Q: What does TASK give for a-Al2O3/a-SiO2 interface with a nearby oxygen vacancy (within a-SiO2, 4.7 Å beyond interface 1, first shell of 2 Si) (remark: one site in one model; shallow levels aren't counted)?
A: The stable charge state q at E_F = E_V (amorphous Al2O3) is 2 e and the thermodynamically stable charge state for E_F at the a-Al2O3 CBM is 0.00 e.